formula; symmetry; theory; remark; result; observed
AgCdInF6; P4_2nm; r2SCAN meta-GGA; -; "V_zz(Ag) 3.36 ×10²¹ V/m²; EFG asymmetry parameter η at the Ag site 0.92; V_zz(Cd) 3.64 ×10²¹ V/m²; EFG asymmetry parameter η at the Cd site 0.04; V_zz(In) 3.49 ×10²¹ V/m²; EFG asymmetry parameter η at the In site 0.45"; -
C9H14O6; P21; r²SCAN+rVV10 shifted to the HSE06 gap; -; "static refractive index n(0) 1.60; ε_∞ 2.58; RI at 589 nm 1.62; optical birefringence (λ → ∞) 0.063; refractive-index anisotropy at 589 nm 0.067; V-number 72"; -
ScHfPd4; C2/m; r2SCAN meta-GGA; -; "ħω_p 4.04 eV; root-mean-square Fermi velocity 4.23 ×10⁵ m/s; resistivity–mean free path product (ρλ) 13.9 ×10⁻¹⁶ Ω m²; minimum plasma frequency 3.85 eV; ω_p,max 4.13 eV; ρλ product along the best axis 12.2 ×10⁻¹⁶ Ω m²"; -
Cs2PtVS4; Fddd; r²SCAN+rVV10; -; volume 28.4 Å³/atom; -
K3LiBe2H8; P-3m1; r2SCAN meta-GGA; -; "3p-projected electron count per K site in the occupied bands 6.0; centroid of the occupied K 3p PDOS (E_VBM = 0) -12.15 eV; 1s-projected electron count per H site in the occupied bands 1.2; centroid of the occupied H 1s PDOS (E_VBM = 0) -1.42 eV"; -
SrV(AsO4)2; C2/m; r²SCAN+U; -; incompressibility 64 GPa; -
Mg2Pt2Ga; C2/c; r2SCAN meta-GGA; -; "minimum platinum–gallium bond distance d_min 2.45 Å; minimum magnesium–platinum bond distance d_min 2.76 Å"; -
La2CuAl3; Fmmm; r2SCAN meta-GGA; -; "ε_2 at 3 eV excluding the intraband (Drude) term 9.3; ε_2 at 5 eV excluding the intraband (Drude) term 9.5"; -
Ni4Pt; I4/m; r2SCAN meta-GGA; -; "ε_2 at 0.5 eV excluding the intraband (Drude) term 76; ε_2 at 0.75 eV excluding the intraband (Drude) term 43; ε_2 at 1 eV excluding the intraband (Drude) term 36; ε_2 at 1.25 eV excluding the intraband (Drude) term 38; ε_2 at 1.5 eV excluding the intraband (Drude) term 34; ε_2 at 2 eV excluding the intraband (Drude) term 23"; -
ScZr5Al3; P6_3/mcm; r2SCAN meta-GGA; -; "3d-projected electron count per Sc site in the occupied bands 1.8; E_F-referenced center of mass of the occupied Sc 3d partial DOS -1.26 eV; 4d-projected electron count per Zr site in the occupied bands 3.1; E_F-referenced center of mass of the occupied Zr 4d partial DOS -1.39 eV; 3p-projected electron count per Al site in the occupied bands 2.4; E_F-referenced center of mass of the occupied Al 3p partial DOS -1.96 eV"; -
Fe2Ni21B6; Fm-3m; r²SCAN with spin–orbit coupling; -; orbital moment per Fe atom (M ∥ a) 0.050 μB; -
Cu2GeSiAs4; I-4; r2SCAN meta-GGA; -; incompressibility 79 GPa; -
TbRu2Si2; I4/mmm; r2SCAN meta-GGA; metallic, and in good metals electrons carry most of the heat; "Wiedemann–Franz electronic thermal conductivity at room temperature 49 W m-1 K-1; ratio of bulk to shear moduli (K/G) 1.83; longitudinal sound velocity v_L 5.76 km/s; transverse acoustic velocity 3.24 km/s; average acoustic velocity 3.61 km/s; characteristic Debye temperature Θ 421 K; lower limit of lattice thermal conductivity 1.0 W m-1 K-1"; -
C7H7BO3; C2/c; r²SCAN+rVV10; -; theoretical bandgap 3.11 eV; -
Hf3Zn2Al4; C2/m; r2SCAN meta-GGA; -; "unscreened Drude plasma energy 4.07 eV; smallest principal value of unscreened ħω_p 2.60 eV; lowest plasmon energy 16.49 eV; percentage of solar radiation absorbed by an opaque slab 47 %; T_vis of a 10 nm film 26 %; hyperbolic bandwidth 0.00 eV"; -
GeO2; Ama2; r2SCAN meta-GGA; -; effective mass of electrons 0.50 mₑ; -
Hf4PSe5; C2/m; r2SCAN meta-GGA; -; "ε_2 at 0.5 eV excluding the intraband (Drude) term 5.4; ε_2 at 0.75 eV excluding the intraband (Drude) term 0.90; ε_2 at 1 eV excluding the intraband (Drude) term 0.47; ε_2 at 1.25 eV excluding the intraband (Drude) term 5.1; ε_2 at 1.5 eV excluding the intraband (Drude) term 13; ε_2 at 2 eV excluding the intraband (Drude) term 18"; -
Mg2Si; P4/nmm; r2SCAN meta-GGA; -; formation energy from the elements -0.08 eV per atom; Mg2Si (cubic, Fm-3m): formation enthalpy = -63.59 kJ/mol
Mn3FeN4; I-42m; r2SCAN meta-GGA; -; g(E_F) 0.21 per eV per atom; -
C8H10Cd2N4O10S; P-1; r²SCAN+rVV10; -; "m*_DOS,h 12 mₑ; effective density of states in the valence band at room temperature 1e+21 cm⁻³; VB1–VB2 splitting 0.00 eV"; -
Na3GeSe3; P21/c; r²SCAN+rVV10; -; "density-of-states mass of conduction electrons 1.5 mₑ; conduction band effective density of states N_c at room temperature 4.8e+19 cm⁻³; energy of the next conduction band above the lowest one 0.19 eV; effective mass of a hole (m*_h) 1.1 mₑ; m*_DOS,h 1.7 mₑ; effective density of states in the valence band at room temperature 5.4e+19 cm⁻³"; -
Na2UTi2Te6; C2/m; r²SCAN+rVV10; -; magnetization M 0.36 μB/atom; -
Hf2V3Ga4; P2_1/c; r2SCAN meta-GGA; -; "ħω_p 1.70 eV; root-mean-square Fermi velocity 2.54 ×10⁵ m/s; resistivity–mean free path product (ρλ) 46.4 ×10⁻¹⁶ Ω m²; minimum plasma frequency 1.42 eV; ω_p,max 1.94 eV; ρλ product along the best axis 36.1 ×10⁻¹⁶ Ω m²"; -
Sr2Pt3O8; R-3m; GW (G0W0 from r²SCAN); -; theoretical bandgap 2.59 eV; -
Ti4Fe4Si7; I4/mmm; r2SCAN meta-GGA; -; "maximum spin moment within an atomic sphere 1.56 μB; energy difference E_non-AM − E_AM between the most stable non-altermagnetic and altermagnetic orders -16 meV per magnetic atom"; -
MnTiGeO6; P4_2nm; r²SCAN+U; -; "4p-projected electron count per Ge site in the occupied bands 0.9; centroid of the occupied Ge 4p PDOS (E_VBM = 0) -5.33 eV; 2p-projected electron count per O site in the occupied bands 4.9; centroid of the occupied O 2p PDOS (E_VBM = 0) -3.21 eV"; -
PdPt6In; P4/mmm; r2SCAN meta-GGA; -; "R(450 nm) 62 %; R(550 nm) 68 %; R(633 nm) 70 %; R(650 nm) 71 %"; -
La2RuN3; Immm; r2SCAN meta-GGA; -; "average La Bader charge 1.85 e; average Ru Bader charge 0.84 e; average N Bader charge -1.51 e"; -
KHg2RhF8; P2/m; r²SCAN with spin–orbit coupling; -; "spin splitting ΔE_VB 0.00 meV; VB spin-splitting coefficient α 0.00 eV Å; spin-splitting energy ΔE (CB) 0.00 meV; CB spin-splitting coefficient α 0.00 eV Å"; -
Ti6Rh5Pd; Immm; r2SCAN meta-GGA; -; "average Ti Bader charge 1.39 e; average Rh Bader charge -1.43 e; average Pd Bader charge -1.23 e"; -
RbNaHfF6; P-31c; r2SCAN meta-GGA; -; volume 19.0 Å³/atom; -
K3DyBi2Se6; C2/m; r²SCAN+rVV10 shifted to the HSE06 gap; -; "index of refraction at 589 nm for light polarized perpendicular to the ab-plane 2.76; refractive index n_a at 589 nm 3.18; RI at 589 nm (along b) 3.18"; -